Simulation summary

K2Au8Sn3Ge (space group Fmm2) was studied in PBE, where its crystallographic density D_x equals 10.23 g/cm^3, its nearest-neighbor distance averaged over all atoms equals 2.854 Å, its lattice parameter a equals 8.298 Å, its lattice parameter b equals 12.72 Å, its c-axis length equals 12.81 Å and its avg. distance from Sn to its 8 NNs equals 2.947 Å.

Within LDA, Y4As2S3 (space group P-6m2, No. 187) is found to have a crystallographic density D_x of 4.621 g/cm^3, a nearest-neighbor distance averaged over all atoms of 2.697 Å, a lattice parameter a of 8.117 Å, a c-axis length of 3.789 Å and an avg. distance from As to its 6 NNs of 3.013 Å.